Calculated properties

According to r2SCAN+rVV10, CuAlS₂(110) (I4̄2d) deposited on ZnS(110) (F4̄3m) has a VBO (CuAlS₂ − ZnS) of 0.95 eV.